Calculated properties

HSE03 gives tetragonal SnAl4SiSe2 in I-4, tetragonal a mh* (harmonic average over directions) of 0.482 m0 and an alloy formation enthalpy from the I-42d parent compounds Al2SiSe and Al2SnSe of 12.18 meV per atom.